PbTaSbO6 [No. 149] | r2SCAN | net moment 0.00 μB per atom
Ni13RuO14 [No. 148] | r2SCAN+U | calculated band gap 1.24 eV
CdZn2O3 [No. 160] | r2SCAN+rVV10 | bulk modulus 138 GPa
Sr32RhSn16 [No. 107] | r2SCAN | volume 42.1 Å³ per atom
ordered Hg0.75Cd0.25Te [No. 215] | r2SCAN+rVV10 | energy of formation -0.25 eV per atom
Mg2GeS4 [Fd-3m] | r2SCAN | net moment 0.00 μB per atom
MoN [Cmce] | r2SCAN | bulk modulus 343 GPa [experiment: MoN (δ, hexagonal): bulk modulus 345 GPa]
NiAs-type CuSn (10-11) surface, slab: large | r2SCAN | adsorption energy of H by r2SCAN 0.05 eV | adsorption energy of CO by r2SCAN -0.58 eV | adsorption energy of H less that of CO by r2SCAN 0.64 eV
Li3TaSe4 (100) surface [No. 215] | r2SCAN+rVV10 | ionization potential 5.03 eV
Ba10Au3I17 [P21/m], neutral I vacancy, I-rich | r2SCAN+rVV10 | defect formation energy 3.21 eV
CsHf12Te4Se4 [No. 99], nonmagnetic calculation | r2SCAN+rVV10 | volume 28.6 Å³ per atom
Zr6ZnN [No. 2] | r2SCAN | density 6.59 g/cm³ | energy above competing phases 113 meV/atom | cohesive energy 5.57 eV/atom | states at Fermi level 0.78 per eV per atom